First-principles data

Formula & Case & Theory & Remark & Result \\
\hline
FeF3(01-12) at its fivefold site & reaction FeCl* + 2 F* → Fe vacancy + FeF2Cl(g) at a top Fe atom (originally bonded to 5 F), 1.33 nm² cell & rev-vdW-DF2//r2SCAN+rVV10 & not checked against measurements; a state may be metastable & desorption energy of the volatile etch product 3.62 eV \\
hydroxylated hexagonal La2O3(0001), with 10.0 OH per nm² & reaction O-H* + La(iPrCp)3 → O-La(iPrCp)2* + iPrCpH (first ligand exchange), 1.20 nm² cell & RPBE//r2SCAN+rVV10 & r2SCAN+rVV10 missed its lab check on barriers; a higher saddle may lie on the way; crowded by its periodic images & energy barrier measured from the adsorbed state 0.61 eV; ΔE‡ measured from the infinitely separated reactants 1.62 eV; reverse activation energy from the adsorbed products 0.42 eV \\